| formula | symmetry | theory | remark | hole effective mass (harmonic mean over directions) [m₀] |
|---|---|---|---|---|
| KAgAl2S4 | I-42m | AK13 | doubtful | 3.636 |